DFT results

ThCs2BrCl4I (I4mm, tetragonal) by r²SCAN => calculated density 3.980 g/cm³, average distance from each atom to its closest neighbor 3.010 Å, cell parameter a 7.934 Å, lattice parameter c 11.22 Å, mean Br NN distance 2.851 Å, mean Cl NN distance 2.675 Å
TiAgLiMgSe4 (I-4, tetragonal) by r²SCAN => calculated density 4.109 g/cm³, average distance from each atom to its closest neighbor 2.474 Å, cell parameter a 5.978 Å, lattice parameter c 11.37 Å, average bond length from Ag to its 4 closest atoms 2.671 Å, average bond length from Li to its 4 closest atoms 2.560 Å
AuHf (Pmma, orthorhombic) by r²SCAN => calculated density 16.30 g/cm³, average distance from each atom to its closest neighbor 2.888 Å, cell parameter a 4.828 Å, b lattice parameter 3.175 Å, lattice parameter c 4.989 Å, mean distance between the hafnium site and the 12 closest atoms 3.027 Å
Zr2AsPTeSe (Cm, monoclinic) by r²SCAN => calculated density 6.454 g/cm³, average distance from each atom to its closest neighbor 2.698 Å, average bond length from As to its 6 closest atoms 2.773 Å, average bond length from P to its 6 closest atoms 2.724 Å